O2 adsorbed on Ru(10-15) precovered with 1.2 dmbd per nm², 1.69 nm² cell, dmbd: 2,3-dimethylbutadiene by rev-vdW-DF2 (remark: an adsorbed state may be short-lived; it may split as it lands) => shortest O–Ru bond length between adsorbate and surface 1.93 Å, O–O bond distance in the adsorbate 1.45 Å